Computed values

* freestanding HfO2 membrane with (111) faces and 5 cation layers, derived from the cubic Fm-3m polymorph, at +1.5% biaxial strain, bare, held to its symmetry: r²SCAN+rVV10 (remark: not checked against measurements) normal stress along the film's 7.23 Å in-plane cell edge for bulk material under identical strain (compression negative) 4.90 GPa, in-plane stress σ orthogonal to the 7.23 Å cell vector (bulk reference at the same strain, + tensile, − compressive) 4.89 GPa, absolute value of the bulk shear stress τ_xy at the film's strain (x along the 7.23 Å lattice vector, z along the film normal) 0.00 GPa